Simulation summary

According to transition-state theory on ωB97M-V//r2SCAN+rVV10, tris(tert-butoxy)(hydroxy)silane adsorbed on a-SiO2 with an OH site density of 4.1 sites/nm² (1.45 nm² supercell, gas pressure 10 Pa) (remark: not checked against measurements; one patch of a glass that a learned potential made; the slab has a lower form) has a log10 of the equilibrium fractional coverage by the intact molecule at 250 °C, ignoring reactions of -1.4.